Calculated properties

PET-OMat-S (machine-learned potential) gives AlCu2La [P6_3/mmc] a wavenumber of the lowest-lying optical phonon at the Brillouin zone centre (negative if imaginary) of 61.42 cm⁻¹.